| formula | system | theory | remark | result |
|---|---|---|---|---|
| amorphous oxide of In and Ga in the atomic ratio 3:1 | O atom (bonded to 2 In and 1 Ga; 3.73 Å from the defect) at interstitial H (charge -1; as H on metal; nearest metals In at 1.8 Å, In at 1.9 Å, Ga at 2.8 Å, Ga at 3.0 Å and Ga at 3.7 Å) | r2SCAN meta-GGA | not checked against measurements; a learned potential made the glass; usually not the lowest form at this charge; without the cell's charged background, about 0.2 eV higher per unit of positive charge; with the core hole its sign may differ | ΔEB(O 1s, initial state) with respect to the pristine-film O average 0.42 eV; initial-state contribution to the O 1s binding energy shift, referenced to the same atom with no defect present -0.04 eV |
| amorphous oxide with a metal composition of In:Ga:Zn = 5:1:6 | O atom (bonded to 2 In and 2 Zn; 3.17 Å from the defect) at interstitial H (charge -1; as H on metal; nearest metals Zn at 1.7 Å, Zn at 1.7 Å, Ga at 2.8 Å, Zn at 3.0 Å and In at 3.1 Å) | r2SCAN meta-GGA | not checked against measurements; a learned potential made the glass; usually not the lowest form at this charge; without the cell's charged background, about 0.2 eV higher per unit of positive charge; with the core hole its sign may differ | ΔEB(O 1s, initial state) with respect to the pristine-film O average 0.19 eV; initial-state contribution to the O 1s binding energy shift, referenced to the same atom with no defect present 0.12 eV |
| amorphous oxide with a metal composition of In:Ga:Zn = 2:1:1 | O atom (bonded to 2 In and 1 Zn; to 3 In and 1 Zn without the defect; 1.92 Å from the defect) at an O vacancy (charge +2; the missing O was bonded to 3 In and 1 Zn; nearest metals In at 2.1 Å, In at 2.4 Å, Zn at 2.5 Å, In at 2.8 Å and Zn at 3.1 Å) | r2SCAN meta-GGA | not checked against measurements; a learned potential made the glass; includes a lasting rearrangement of the glass; without the cell's charged background, about 0.2 eV higher per unit of positive charge; with the core hole its sign may differ | ΔEB(O 1s, initial state) with respect to the pristine-film O average 0.00 eV; initial-state contribution to the O 1s binding energy shift, referenced to the same atom with no defect present -0.19 eV |
| a-InGaZnO4 (cooling rate 270 K/ps) | O atom (bonded to 1 Ga and 2 Zn; 3.48 Å from the defect) at interstitial H (charge -1; as a hydroxyl; nearest metals Zn at 2.4 Å, Zn at 2.5 Å, In at 2.7 Å, In at 2.8 Å and Ga at 3.2 Å) | r2SCAN meta-GGA | not checked against measurements; a learned potential made the glass; metals trap two of the electrons, and in HSE06 such forms are almost never as stable as charge +1; without the cell's charged background, about 0.2 eV higher per unit of positive charge; with the core hole its sign may differ | ΔEB(O 1s, initial state) with respect to the pristine-film O average -0.47 eV; initial-state contribution to the O 1s binding energy shift, referenced to the same atom with no defect present -0.64 eV |
| amorphous oxide with a metal composition of In:Ga:Zn = 2:1:3 | O atom (bonded to 2 In, 1 Ga and 1 Zn; 3.67 Å from the defect) at interstitial H (charge -1; as H on metal; nearest metals Ga at 1.7 Å, Zn at 2.0 Å, Zn at 2.4 Å, Zn at 2.8 Å and Zn at 3.2 Å) | r2SCAN meta-GGA | not checked against measurements; a learned potential made the glass; usually not the lowest form at this charge; without the cell's charged background, about 0.2 eV higher per unit of positive charge; with the core hole its sign may differ | ΔEB(O 1s, initial state) with respect to the pristine-film O average -0.10 eV; initial-state contribution to the O 1s binding energy shift, referenced to the same atom with no defect present -0.35 eV |
| amorphous oxide of In and Zn in the atomic ratio 1:1 | O atom (bonded to 2 In and 1 Zn; 3.23 Å from the defect) at interstitial H (charge -1; as a hydroxyl; nearest metals In at 2.6 Å, In at 2.7 Å, In at 2.7 Å, Zn at 2.9 Å and Zn at 3.1 Å) | r2SCAN meta-GGA | not checked against measurements; a learned potential made the glass; metals trap two of the electrons, and in HSE06 such forms are almost never as stable as charge +1; includes a lasting rearrangement of the glass; without the cell's charged background, about 0.2 eV higher per unit of positive charge; with the core hole its sign may differ | ΔEB(O 1s, initial state) with respect to the pristine-film O average -0.30 eV; initial-state contribution to the O 1s binding energy shift, referenced to the same atom with no defect present 0.05 eV |
| amorphous oxide with a metal composition of In:Ga:Zn = 2:1:2 | O atom (bonded to 2 In and 1 Ga; 3.22 Å from the defect) at an O vacancy holding two H (charge +2; as one H on metal and a hydroxyl; the missing O was bonded to 2 In, 1 Ga and 1 Zn; nearest metals Zn at 1.9 Å, In at 2.2 Å, Ga at 2.4 Å, In at 2.6 Å and Zn at 3.2 Å) | r2SCAN meta-GGA | not checked against measurements; a learned potential made the glass; without the cell's charged background, about 0.2 eV higher per unit of positive charge; with the core hole its sign may differ | ΔEB(O 1s, initial state) with respect to the pristine-film O average -0.36 eV; initial-state contribution to the O 1s binding energy shift, referenced to the same atom with no defect present 0.10 eV |
| amorphous oxide of In and Zn in the atomic ratio 1:2 | O atom (bonded to 1 In and 2 Zn; 3.52 Å from the defect) at an O vacancy (charge 0; the missing O was bonded to 2 In and 2 Zn; nearest metals In at 2.0 Å, Zn at 2.0 Å, Zn at 2.1 Å, In at 2.4 Å and Zn at 3.4 Å) | r2SCAN meta-GGA | not checked against measurements; a learned potential made the glass; it may ionize in a larger cell; with the core hole its sign may differ | ΔEB(O 1s, initial state) with respect to the pristine-film O average -0.30 eV; initial-state contribution to the O 1s binding energy shift, referenced to the same atom with no defect present 0.01 eV |
| amorphous-phase Ga2O3 | O atom (neighbours Ga at 1.83 Å (which has 4 O), Ga at 1.86 Å (4 O), Ga at 1.96 Å (6 O); 3.93 Å from the defect) at an O vacancy holding one H (charge -1; as H on metal; the missing O was bonded to 4 Ga; nearest metals Ga at 1.2 Å, Ga at 1.5 Å, Ga at 3.2 Å, Ga at 3.4 Å and Ga at 3.4 Å) | r2SCAN meta-GGA | not checked against measurements; a learned potential made the glass; metals trap two of the electrons, and in HSE06 such forms are almost never as stable as charge +1; without the cell's charged background, about 0.2 eV higher per unit of positive charge; with the core hole its sign may differ | ΔEB(O 1s, initial state) with respect to the pristine-film O average -0.63 eV; initial-state contribution to the O 1s binding energy shift, referenced to the same atom with no defect present -0.69 eV |
| amorphous oxide with a metal composition of In:Ga:Zn = 3:1:2 | O atom (neighbours Ga at 1.89 Å (which has 4 O), Zn at 1.95 Å (4 O), Ga at 1.95 Å (5 O); 2.87 Å from the defect) at an O vacancy (charge +2; the missing O was bonded to 1 In, 1 Ga and 2 Zn; nearest metals Zn at 2.6 Å, Zn at 2.9 Å, Ga at 3.1 Å, In at 3.1 Å and In at 3.4 Å) | r2SCAN meta-GGA | not checked against measurements; a learned potential made the glass; includes a lasting rearrangement of the glass; without the cell's charged background, about 0.2 eV higher per unit of positive charge; with the core hole its sign may differ | ΔEB(O 1s, initial state) with respect to the pristine-film O average -0.05 eV; initial-state contribution to the O 1s binding energy shift, referenced to the same atom with no defect present -0.66 eV |
| amorphous In-Ga-Zn oxide (In:Ga:Zn = 1:4:1) | O atom (bonded to 3 Ga; 2.91 Å from the defect) at an O vacancy (charge +2; the missing O was bonded to 1 In and 2 Ga; nearest metals Ga at 2.4 Å, In at 2.5 Å, Ga at 2.9 Å, Ga at 2.9 Å and Ga at 3.3 Å) | r2SCAN meta-GGA | not checked against measurements; a learned potential made the glass; without the cell's charged background, about 0.2 eV higher per unit of positive charge; with the core hole its sign may differ | ΔEB(O 1s, initial state) with respect to the pristine-film O average 0.54 eV; initial-state contribution to the O 1s binding energy shift, referenced to the same atom with no defect present 0.01 eV |
| amorphous oxide with a metal composition of In:Ga:Zn = 1:1:2 | O atom (bonded to 1 Ga and 2 Zn; 3.86 Å from the defect) at an O vacancy holding two H (charge +2; as one H on metal and a hydroxyl; the missing O was bonded to 2 In and 2 Zn; nearest metals Zn at 1.8 Å, In at 2.1 Å, In at 2.4 Å, Zn at 3.0 Å and Ga at 3.4 Å) | r2SCAN meta-GGA | not checked against measurements; a learned potential made the glass; without the cell's charged background, about 0.2 eV higher per unit of positive charge; with the core hole its sign may differ | ΔEB(O 1s, initial state) with respect to the pristine-film O average -0.29 eV; initial-state contribution to the O 1s binding energy shift, referenced to the same atom with no defect present 0.12 eV |
| amorphous-phase In2O3 | O atom (bonded to 4 In; 3.94 Å from the defect) at interstitial H (charge +1; as a hydroxyl; nearest metals In at 2.6 Å, In at 2.6 Å, In at 2.9 Å, In at 3.0 Å and In at 3.2 Å) | r2SCAN meta-GGA | not checked against measurements; a learned potential made the glass; without the cell's charged background, about 0.2 eV higher per unit of positive charge; with the core hole its sign may differ | ΔEB(O 1s, initial state) with respect to the pristine-film O average 0.44 eV; initial-state contribution to the O 1s binding energy shift, referenced to the same atom with no defect present 0.17 eV |
| amorphous oxide with a metal composition of In:Ga:Zn = 5:1:3 | O atom (neighbours Ga at 1.84 Å (which has 4 O), Zn at 1.96 Å (4 O), In at 2.01 Å (5 O); 2.9 Å from the defect) at an O vacancy holding one H (charge +1; as H on metal; the missing O was bonded to 2 In and 2 Zn; nearest metals Zn at 1.7 Å, In at 2.5 Å, In at 2.7 Å, Zn at 2.8 Å and Ga at 3.1 Å) | r2SCAN meta-GGA | not checked against measurements; a learned potential made the glass; includes a lasting rearrangement of the glass; without the cell's charged background, about 0.2 eV higher per unit of positive charge; with the core hole its sign may differ | ΔEB(O 1s, initial state) with respect to the pristine-film O average -0.26 eV; initial-state contribution to the O 1s binding energy shift, referenced to the same atom with no defect present -0.52 eV |
| Al2O3-covered 4H-SiC(0001) | model's only O atom bonded to two Al in the amorphous Al2O3 in a stack | PBEsol on HSE06 geometries | atoms' shifts narrowly missed their lab check; one small model of the interface | O 1s binding energy shift in the initial-state approximation, relative to the average binding energy in the interior of the amorphous Al2O3 -0.90 eV |
| amorphous oxide with a metal composition of In:Ga:Zn = 4:2:3 | O atom (bonded to 3 In and 1 Ga; 3.26 Å from the defect) at an O vacancy holding one H (charge +1; as H on metal; the missing O was bonded to 2 In and 2 Zn; nearest metals In at 2.0 Å, Zn at 2.2 Å, In at 2.3 Å, Zn at 2.6 Å and In at 3.4 Å) | r2SCAN meta-GGA | not checked against measurements; a learned potential made the glass; without the cell's charged background, about 0.2 eV higher per unit of positive charge; with the core hole its sign may differ | ΔEB(O 1s, initial state) with respect to the pristine-film O average 0.38 eV; initial-state contribution to the O 1s binding energy shift, referenced to the same atom with no defect present 0.01 eV |
| amorphous oxide with a metal composition of In:Ga:Zn = 1:1:4 | O atom (bonded to 2 In and 2 Zn; to 2 In, 1 Ga and 1 Zn without the defect; 3.96 Å from the defect) at interstitial H (charge -1; as H on metal; nearest metals Zn at 1.6 Å, Zn at 1.7 Å, Zn at 2.9 Å, Ga at 3.2 Å and In at 3.5 Å) | r2SCAN meta-GGA | not checked against measurements; a learned potential made the glass; usually not the lowest form at this charge; includes a lasting rearrangement of the glass; without the cell's charged background, about 0.2 eV higher per unit of positive charge; with the core hole its sign may differ | ΔEB(O 1s, initial state) with respect to the pristine-film O average -0.55 eV; initial-state contribution to the O 1s binding energy shift, referenced to the same atom with no defect present -0.36 eV |
| amorphous In-Ga-Zn oxide (In:Ga:Zn = 1:3:6) | O atom (neighbours Ga at 1.83 Å (which has 4 O), Zn at 2.05 Å (5 O), Zn at 2.06 Å (4 O), In at 2.20 Å (6 O); 3.7 Å from the defect) at an O vacancy holding one H (charge +1; as H on metal; the missing O was bonded to 2 In, 1 Ga and 1 Zn; nearest metals In at 1.8 Å, Zn at 2.2 Å, Ga at 2.2 Å, In at 2.5 Å and Zn at 3.4 Å) | r2SCAN meta-GGA | not checked against measurements; a learned potential made the glass; includes a lasting rearrangement of the glass; without the cell's charged background, about 0.2 eV higher per unit of positive charge; with the core hole its sign may differ | ΔEB(O 1s, initial state) with respect to the pristine-film O average 0.18 eV; initial-state contribution to the O 1s binding energy shift, referenced to the same atom with no defect present 0.65 eV |
| amorphous In-Ga-Zn oxide (In:Ga:Zn = 1:3:2) | O atom (bonded to 1 In and 2 Ga; 3.36 Å from the defect) at interstitial H (charge -1; as a hydroxyl; nearest metals Zn at 2.5 Å, In at 2.7 Å, Ga at 2.8 Å, In at 2.8 Å and In at 3.0 Å) | r2SCAN meta-GGA | not checked against measurements; a learned potential made the glass; metals trap two of the electrons, and in HSE06 such forms are almost never as stable as charge +1; includes a lasting rearrangement of the glass; without the cell's charged background, about 0.2 eV higher per unit of positive charge; with the core hole its sign may differ | ΔEB(O 1s, initial state) with respect to the pristine-film O average 0.18 eV; initial-state contribution to the O 1s binding energy shift, referenced to the same atom with no defect present -0.17 eV |
| amorphous In-Ga-Zn oxide (In:Ga:Zn = 1:2:1) | O atom (bonded to 3 Ga; 3.59 Å from the defect) at an O vacancy (charge 0; the missing O was bonded to 3 Ga; nearest metals Ga at 1.6 Å, Ga at 1.6 Å, Ga at 2.4 Å, Ga at 3.2 Å and Zn at 3.4 Å) | r2SCAN meta-GGA | not checked against measurements; a learned potential made the glass; with the core hole its sign may differ | ΔEB(O 1s, initial state) with respect to the pristine-film O average 0.42 eV; initial-state contribution to the O 1s binding energy shift, referenced to the same atom with no defect present -0.05 eV |
| amorphous oxide of In and Ga in the atomic ratio 1:1 | O atom (bonded to 3 In; to 3 In and 1 Ga without the defect; 2.32 Å from the defect) at an O vacancy holding one H (charge +1; as H on metal; the missing O was bonded to 2 In and 2 Ga; nearest metals In at 2.2 Å, Ga at 2.4 Å, Ga at 2.4 Å, In at 2.8 Å and Ga at 3.4 Å) | r2SCAN meta-GGA | not checked against measurements; a learned potential made the glass; without the cell's charged background, about 0.2 eV higher per unit of positive charge; with the core hole its sign may differ | ΔEB(O 1s, initial state) with respect to the pristine-film O average 0.04 eV; initial-state contribution to the O 1s binding energy shift, referenced to the same atom with no defect present -0.12 eV |
| amorphous Ga-Zn oxide (Ga:Zn = 1:1) | O atom (bonded to 2 Ga and 1 Zn; 3.05 Å from the defect) at an O vacancy (charge +2; the missing O was bonded to 1 Ga and 2 Zn; nearest metals Ga at 1.8 Å, Zn at 2.1 Å, Zn at 2.2 Å, Ga at 3.2 Å and Zn at 3.5 Å) | r2SCAN meta-GGA | not checked against measurements; a learned potential made the glass; without the cell's charged background, about 0.2 eV higher per unit of positive charge; with the core hole its sign may differ | ΔEB(O 1s, initial state) with respect to the pristine-film O average -0.29 eV; initial-state contribution to the O 1s binding energy shift, referenced to the same atom with no defect present -0.29 eV |
| amorphous oxide of Ga and Zn in the atomic ratio 1:5 | O atom (bonded to 4 Zn; 3.74 Å from the defect) at an O vacancy (charge +2; the missing O was bonded to 4 Zn; nearest metals Zn at 2.4 Å, Zn at 2.5 Å, Zn at 2.5 Å, Zn at 2.7 Å and Zn at 3.6 Å) | r2SCAN meta-GGA | not checked against measurements; a learned potential made the glass; without the cell's charged background, about 0.2 eV higher per unit of positive charge; with the core hole its sign may differ | ΔEB(O 1s, initial state) with respect to the pristine-film O average 0.60 eV; initial-state contribution to the O 1s binding energy shift, referenced to the same atom with no defect present 0.44 eV |
| amorphous oxide with a metal composition of In:Ga:Zn = 2:2:1 | O atom (bonded to 2 In, 1 Ga and 1 Zn; 2.62 Å from the defect) at interstitial H (charge -1; as H on metal; nearest metals Zn at 1.8 Å, In at 1.8 Å, Ga at 2.5 Å, Ga at 3.1 Å and In at 3.2 Å) | r2SCAN meta-GGA | not checked against measurements; a learned potential made the glass; usually not the lowest form at this charge; without the cell's charged background, about 0.2 eV higher per unit of positive charge; with the core hole its sign may differ | ΔEB(O 1s, initial state) with respect to the pristine-film O average -0.06 eV; initial-state contribution to the O 1s binding energy shift, referenced to the same atom with no defect present -0.31 eV |